When NaLiTcF6 (P-31c) is calculated with r2SCAN, the energy above hull is 8 meV/atom, the cohesive energy is 4.39 eV/atom and the density is 3.53 g/cm³. When C18H16ClN3O2 (#2) is calculated with r2SCAN+rVV10, the mean Bader basin volume (C) is 9.6 Å³, the mean Bader basin volume (H) is 6.5 Å³, the mean Bader basin volume (O) is 15.7 Å³, the mean Bader basin volume (N) is 14.0 Å³ and the mean Bader basin volume (Cl) is 31.4 Å³. We ran r2SCAN on AlGaAu2Ca (#129) and found that its colour CIELAB (L*) is 89, its colour CIELAB (a*) is 0.00, its colour CIELAB (b*) is 4 and its colour CIELAB (C*) is 4. We ran HSE06 on AuMnAg2Cl8 (#2) and found that its calculated least direct gap is 1.19 eV and its calculated band gap with spin-orbit coupling is 1.12 eV. When Ca2Pd6As3 (P-62m) is calculated with r2SCAN (remark: metallic, and in good metals electrons carry most of the heat), the bulk over shear modulus is 3.07, the longitudinal sound speed is 4.47 km/s, the transverse sound speed is 2.13 km/s, the mean sound speed is 2.40 km/s, the Debye temperature is 270 K and the minimum lattice thermal conductivity is 0.69 W/(m K). We ran r2SCAN on GaIr2LaGe (#129) and found that its resistivity times mean free path along worst axis is 20.9 ×10⁻¹⁶ Ω m². We ran r2SCAN on GaPd4Ba2Ge3 (#115) and found that its mean Bader charge (Ba) is 1.27 e, its mean Bader charge (Pd) is -0.66 e, its mean Bader charge (Ga) is 0.27 e and its mean Bader charge (Ge) is -0.05 e. We ran r2SCAN+rVV10 on UCsH2Br8 (#2) and found that its calculated least direct gap is 1.60 eV and its calculated band gap with spin-orbit coupling is 1.36 eV.